Within r2SCAN, Y5Ru2Bi [I4/mcm] is found to have a mean Bader charge (Y) of 1.36 e, a mean Bader charge (Ru) of -2.42 e and a mean Bader charge (Bi) of -1.99 e. Within r2SCAN+rVV10, C7H13N3 [P-1] is found to have a mean Bader charge (C) of 0.44 e, a mean Bader charge (H) of 0.05 e and a mean Bader charge (N) of -1.24 e. Within r2SCAN, RbReO3S [P21/c] is found to have a mean Bader charge (Rb) of 0.90 e, a mean Bader charge (Re) of 2.56 e, a mean Bader charge (O) of -0.94 e and a mean Bader charge (S) of -0.65 e. Within r2SCAN, tetragonal TiScSb [I4/mmm] is found to have a mean Bader charge (Sc) of 1.43 e, a mean Bader charge (Ti) of 0.61 e and a mean Bader charge (Sb) of -2.04 e. Within r2SCAN, orthorhombic Rh₂SrGe [Cmcm] is found to have a mean Bader charge (Sr) of 1.38 e, a mean Bader charge (Rh) of -0.74 e and a mean Bader charge (Ge) of 0.11 e. monoclinic TiGaRb₂Br₆ [P2₁/c] was studied in r2SCAN+U+rVV10, where its mean Bader charge (Rb) equals 0.86 e, its mean Bader charge (Ga) equals 0.71 e, its mean Bader charge (Ti) equals 1.80 e and its mean Bader charge (Br) equals -0.70 e. Ce2Ni2Zn [Immm] was studied in r2SCAN, where its mean Bader charge (Ce) equals 1.09 e, its mean Bader charge (Ni) equals -0.84 e and its mean Bader charge (Zn) equals -0.51 e. Within r2SCAN, monoclinic GaZn₄ [C2/m] is found to have a mean Bader charge (Zn) of 0.02 e and a mean Bader charge (Ga) of -0.09 e. Within r2SCAN+rVV10, monoclinic C₁₄H₂₀N₂NaO₂P [Cc] is found to have a mean Bader charge (Na) of 0.88 e, a mean Bader charge (C) of 0.18 e, a mean Bader charge (P) of 1.62 e, a mean Bader charge (O) of -1.12 e, a mean Bader charge (N) of -1.65 e and a mean Bader charge (H) of 0.03 e. Within r2SCAN+U, trigonal InFeAg₂O₄ [P3̄m1] is found to have a mean Bader charge (Ag) of 0.52 e, a mean Bader charge (Fe) of 1.92 e, a mean Bader charge (In) of 1.95 e and a mean Bader charge (O) of -1.23 e. Within r2SCAN, Ti2V2Al [I4/mmm] is found to have a mean Bader charge (Ti) of 0.79 e, a mean Bader charge (V) of -0.29 e and a mean Bader charge (Al) of -1.00 e. Bi2CoTiO6 [R3] was studied in r2SCAN+U, where its mean Bader charge (Bi) equals 1.96 e, its mean Bader charge (Co) equals 1.41 e, its mean Bader charge (Ti) equals 2.34 e and its mean Bader charge (O) equals -1.28 e. MgPd4Zn5 [P4/mmm] was studied in r2SCAN, where its mean Bader charge (Mg) equals 1.54 e, its mean Bader charge (Pd) equals -0.53 e and its mean Bader charge (Zn) equals 0.12 e. tetragonal Pd₂ScCa [P4/mmm] was studied in r2SCAN, where its mean Bader charge (Ca) equals 1.32 e, its mean Bader charge (Sc) equals 1.61 e and its mean Bader charge (Pd) equals -1.46 e. tetragonal Zn₅HfMg₄ [P4/mmm] was studied in r2SCAN, where its mean Bader charge (Mg) equals 1.54 e, its mean Bader charge (Hf) equals 1.00 e and its mean Bader charge (Zn) equals -1.44 e. orthorhombic Mo₂V [Cmcm] was studied in r2SCAN, where its mean Bader charge (V) equals 0.69 e and its mean Bader charge (Mo) equals -0.34 e. Within r2SCAN, orthorhombic PtPdSb [Pnma] is found to have a mean Bader charge (Pd) of -0.16 e, a mean Bader charge (Pt) of -0.61 e and a mean Bader charge (Sb) of 0.77 e. Ti8Ga4CN3 [P-3m1] was studied in r2SCAN, where its mean Bader charge (Ti) equals 1.47 e, its mean Bader charge (Ga) equals -1.00 e, its mean Bader charge (C) equals -2.05 e and its mean Bader charge (N) equals -1.91 e. Within r2SCAN, hexagonal Zn₃Rh₂NiZr₃ [P6̄2m] is found to have a mean Bader charge (Zr) of 1.60 e, a mean Bader charge (Ni) of -0.84 e, a mean Bader charge (Rh) of -1.66 e and a mean Bader charge (Zn) of -0.22 e. Within r2SCAN, tetragonal lanthanum nickel borocarbide (LaNi₂B₂C) [I4/mmm] is found to have a mean Bader charge (La) of 1.65 e, a mean Bader charge (Ni) of -0.11 e, a mean Bader charge (B) of 0.47 e and a mean Bader charge (C) of -2.36 e. monoclinic thallium gallium diselenide was studied in r2SCAN+rVV10, where its mean Bader charge (Tl) equals 0.61 e, its mean Bader charge (Ga) equals 1.07 e and its mean Bader charge (Se) equals -0.84 e. Sr2CuGa3Sn4 [P-4m2] was studied in r2SCAN, where its mean Bader charge (Sr) equals 1.42 e, its mean Bader charge (Cu) equals -0.37 e, its mean Bader charge (Ga) equals -0.28 e and its mean Bader charge (Sn) equals -0.41 e. cubic ZrScBa₂Se₆ [Fm3̄m] was studied in r2SCAN+rVV10, where its mean Bader charge (Ba) equals 1.55 e, its mean Bader charge (Sc) equals 1.78 e, its mean Bader charge (Zr) equals 2.06 e and its mean Bader charge (Se) equals -1.16 e. Within r2SCAN+rVV10, orthorhombic PbRb₄P₂Se₈ [Ibam] is found to have a mean Bader charge (Rb) of 0.81 e, a mean Bader charge (Pb) of 1.05 e, a mean Bader charge (P) of 0.53 e and a mean Bader charge (Se) of -0.67 e.